Calculated properties

At the r2SCAN+rVV10 level, C12H10Cl2HgN2 in P-1 shows a conduction-band density-of-states effective mass of 3.8 m₀, an effective conduction band density of states (300 K) of 1.9e+20 cm⁻³, a CB1–CB2 separation of 0.24 eV, an effective mass (holes) of 3.3 m₀, a valence-band density-of-states effective mass of 7.2 m₀ and a valence band effective density of states N<sub>v</sub> at 300 K of 4.8e+20 cm⁻³.
At the r2SCAN+rVV10 level, orthorhombic C<sub>8</sub>H<sub>12</sub>FeN<sub>2</sub>O<sub>4</sub>S in Pmc2<sub>1</sub> shows a total magnetic moment per atom of 0.0 μB/atom.